Simulation summary

SrSn3 in #166, dilute limit of Al doping; DFT-r2SCAN (remark: it replaces Sn; with a chemical potential of 0.0 eV for the replaced atom); enthalpy of solution from the pure element 0.51 eV
orthorhombic PdGe, dilute limit of As doping; DFT-r2SCAN (remark: it replaces Ge; with a chemical potential of -0.11 eV for the replaced atom); enthalpy of solution from the pure element 0.17 eV
Sc3Mg2In in #164, dilute limit of Y doping; DFT-r2SCAN (remark: it replaces Sc; with a chemical potential of -0.1 eV for the replaced atom); enthalpy of solution from the pure element -0.15 eV
TaW in #227, dilute limit of P doping; DFT-r2SCAN (remark: it replaces Ta; with a chemical potential of -0.03 eV for the replaced atom); enthalpy of solution from the pure element 0.37 eV
TbRhZn in #62, dilute limit of Mo doping; DFT-r2SCAN (remark: it replaces Zn; with a chemical potential of -0.47 eV for the replaced atom); enthalpy of solution from the pure element 1.34 eV
L10 MnPt, dilute limit of Al doping; DFT-r2SCAN (remark: it replaces Mn; with a chemical potential of -1.23 eV for the replaced atom); enthalpy of solution from the pure element -1.61 eV
lautite (CuAsS) in Pnma, dilute Si solute; DFT-r2SCAN (remark: it replaces As; with a chemical potential of -0.06 eV for the replaced atom); enthalpy of solution from the pure element -0.34 eV
η-carbide-type Ti4Ni2O, dilute limit of Cu doping; DFT-r2SCAN (remark: it replaces Ni; with a chemical potential of -0.94 eV for the replaced atom); enthalpy of solution from the pure element -0.37 eV
Ru5Si3 in #55, dilute limit of Cr doping; DFT-r2SCAN (remark: it replaces Si; with a chemical potential of -1.32 eV for the replaced atom); enthalpy of solution from the pure element -0.44 eV
Ti8GeSi7 in P-1, dilute Ir solute; DFT-r2SCAN (remark: it replaces Ge; with a chemical potential of 0.0 eV for the replaced atom); enthalpy of solution from the pure element 0.25 eV
Sb8Te9 in R-3m, dilute Si solute; r2SCAN+rVV10 (remark: it replaces Sb; with a chemical potential of -0.02 eV for the replaced atom); enthalpy of solution from the pure element 0.61 eV
NbS in #187, dilute limit of Se doping; DFT-r2SCAN (remark: it replaces S; with a chemical potential of -2.21 eV for the replaced atom); enthalpy of solution from the pure element -1.27 eV